1. BaSrRh4As4 [P4/mmm]: r2SCAN bulk elastic modulus 84 GPa
2. CsRbKSb [F-43m, no. 216]: r2SCAN+rVV10 bulk elastic modulus 15 GPa